DFT results

At the HSE06 level, silver incorporated on the gallium sublattice in InGaZnO4 [P2/m] (Ga/Zn order: rows, defect charge: -1, electron spin S: 1/2, approx. point group: Cs) shows an integrated spin density summed over all Ag sites of 0.50 electrons, an integrated spin density summed over all Ga sites of 0.00 electrons, an integrated spin density summed over all In sites of 0.00 electrons, an integrated spin density summed over all O sites of 0.51 electrons and an integrated spin density summed over all Zn sites of 0.00 electrons.
At the r²SCAN on HSE06 geometries level, a substitutional silver impurity in Si (spin-1/2 center with charge 0, near-Cs symmetry) (remark: not the lowest state that a search found; not HSE06's ground state; may be spin-contaminated; sensitive to the k-mesh) shows an integrated spin density summed over all Ag sites of 0.15 electrons and an integrated spin density summed over all Si sites of 0.85 electrons.